DFT results

TiCo6Ga5 (Cmmm) was studied in r2SCAN meta-GGA, where its calculated electronic band gap equals 0.00 eV.
Within HSE06 hybrid DFT, gadolinium gold oxide (GdAu₃O₆) (P31m) is found to have a calculated electronic band gap of 3.22 eV.
Experiment gives Nb2O5 (phase not stated) a band gap of 3.49 eV (approximate). zeta-niobium pentoxide was studied in G0W0 with spin-orbit coupling, where its calculated electronic band gap equals 4.20 eV.
Rb₂SrBeI₄Br₂ (Cmc2₁) was studied in HSE06 hybrid DFT, where its calculated electronic band gap equals 5.04 eV.
Within HSE06 hybrid DFT, barium vanadium nitride (Ba₂VN₃) (Cmce) is found to have a calculated electronic band gap of 2.40 eV.
Ba₂Te₇O₁₆ (P1) was studied in HSE06 hybrid DFT, where its calculated electronic band gap equals 4.07 eV.
Within r2SCAN meta-GGA, sodium lithium arsenide (Na₃Li₃As₂) (Cmce) is found to have a calculated electronic band gap of 1.25 eV.
LaOSe (I4₁/acd) was studied in r2SCAN meta-GGA, where its calculated electronic band gap equals 0.93 eV.
mercury telluride (HgTe₂) (P4̄2₁m) was studied in HSE06 hybrid DFT, where its calculated electronic band gap equals 1.05 eV.
BeB₇P₈ (F4̄3m) was studied in r2SCAN meta-GGA, where its calculated electronic band gap equals 0.00 eV.
CsCl-type ZrCu was studied in r2SCAN meta-GGA, where its calculated electronic band gap equals 0.00 eV.
magnesite (MgCO3) (R-3c) was studied in DD-RSH-CAM, where its calculated electronic band gap equals 10.14 eV.
Within HSE06 hybrid DFT, Ga₂Al₃SI₉ (P1̄) is found to have a calculated electronic band gap of 3.03 eV.
Within r2SCAN meta-GGA, CaNiBN (P4/nmm) is found to have a calculated electronic band gap of 0.00 eV.
CsKHgGe (Pbcm) was studied in HSE06 hybrid DFT, where its calculated electronic band gap equals 0.69 eV.
(B₃P₄H₁₆)(BF₄) (P1) was studied in HSE06 hybrid DFT, where its calculated electronic band gap equals 6.95 eV.
CdGa₂SiAs₄ (I4̄2m) was studied in r²SCAN+rVV10, where its calculated electronic band gap equals 0.86 eV.
RbAg3Au2 (Cmcm) was studied in r2SCAN meta-GGA, where its calculated electronic band gap equals 0.00 eV.
Within r²SCAN+rVV10, HF (hydrogen fluoride) (Cmc2₁) is found to have a calculated electronic band gap of 8.81 eV.
lithium bismuth selenide (LiBiSe₂) (R3̄m) was studied in HSE06 hybrid DFT, where its calculated electronic band gap equals 1.54 eV.
Within r2SCAN meta-GGA, Cs₄CdGa₁₂Bi₆P₄ (I4̄3m) is found to have a calculated electronic band gap of 0.48 eV.
Within HSE06 hybrid DFT, MgAl₂SiN₄ (Pmn2₁) is found to have a calculated electronic band gap of 5.68 eV.
Experimentally, HfTiO4 (orthorhombic, Pbcn) has an optical gap of 3.42 eV (nanostructure, nanocrystalline sputtered film, allowed indirect transition, optical transmission). HfTiO₄ (hafnium titanate) (P2₁/c) was studied in HSE06 hybrid DFT, where its calculated electronic band gap equals 4.67 eV.
lanthanum copper zinc antimonide (LaCuZnSb₂) (P3m1) was studied in HSE06 hybrid DFT (remark: without spin-orbit coupling), where its calculated electronic band gap equals 0.07 eV.
Within r2SCAN meta-GGA, La₂BeSiO₆ (Fm3̄m) is found to have a calculated electronic band gap of 4.26 eV.
Within r2SCAN meta-GGA, TiSiO₄ (titanium orthosilicate) (Cmc2₁) is found to have a calculated electronic band gap of 2.36 eV.
Within r2SCAN meta-GGA, Cs₅SiBiAs₂ (Pnma) is found to have a calculated electronic band gap of 0.60 eV.
Within G0W0 with spin-orbit coupling, RbPbNb₃MoO₁₂ (R3m) is found to have a calculated electronic band gap of 3.68 eV.
CaTa₂Si₄O₁₄ (Pmc2₁) was studied in HSE06 hybrid DFT, where its calculated electronic band gap equals 5.58 eV.
TlTe₂O₆ (C2/m) was studied in HSE06 hybrid DFT, where its calculated electronic band gap equals 2.48 eV.
Within HSE06 hybrid DFT, LuAlTeO6 (P312) is found to have a calculated electronic band gap of 5.34 eV.
Within r²SCAN+rVV10, HgGeTe (P3m1) is found to have a calculated electronic band gap of 0.00 eV.